{"formula": "monoclinic HfO2", "case": "phosphorus substituting for oxygen, O site, CN = 4 (Hf), d_avg = 2.20 Å, M = 0 μB (q = +5), 1 μB (q = +4), metastable at q = +5", "xc": "HISS", "remark": "it has rearranged away from the named sites; one charge is never the lowest (negative U); an unsure charge correction; one vibration describes it poorly; the host also self-traps holes; such barriers missed their lab check, and real ones can be far lower", "classical barrier to hole trapping by the defect in charge state +4, from configuration-coordinate curves [eV]": 0.08, "Marcus activation energy for hole capture by the defect in charge state +4 [eV]": 0.01}